Computed values

Compound  Symmetry  Case  Method  Remark  Slope of the formation energy with tensile biaxial strain in the (001) plane (charge 0) [meV/%]  Slope of the formation energy with tensile strain under uniaxial stress along [100] (charge 0) [meV/%]
HfZrO4  Pc  W_Hf, an ordered alloy, in its lowest form at each charge  DD-r2SCAN  the supercell may bias an open shell's anisotropy; not checked against measurements  47  21